Q: What does r2SCAN+U and HSE06 give for alpha-NaMnO2?
A: The εs is 10.4.